First-principles data

With HSE, we obtain for CuAgSiSSe2 in P2_1 an energy of mixing from Cu2SiSSe2 and Ag2SiSSe2 in the Cmc21 structure of 3.553 meV/atom.